[r2SCAN+rVV10] porous organosilicate glass (SiCOH) with two methyl groups to three Si (modelled as Si27C18O45H54), one CO2 molecule, at one cell's bottleneck, centred 2.25 Å from the nearest atom of the undisturbed glass, closest contact O to H 2.63 Å, at the transition state (remark: the glass is a bond-switching model; the gas only turns or shifts at the saddle; the top is approximate, as no saddle converged): QTAIM charge of the molecule = -0.02 e, max. bond length (molecule) = 1.169 Å, largest shift in position of a host atom = 0.81 Å, deformation energy of the glass = 0.04 eV
[r2SCAN+rVV10] densified amorphous SiO2 network, one HF molecule, at one cell's bottleneck, in a ring of 6 Si and 6 O atoms, centred 1.8 Å from the nearest atom of the undisturbed glass, closest contact H to O 1.38 Å, at the transition state (remark: the glass is a bond-switching model): QTAIM charge of the molecule = -0.07 e, bond distance within the molecule = 0.976 Å, largest shift in position of a host atom = 0.53 Å, deformation energy of the glass = 0.74 eV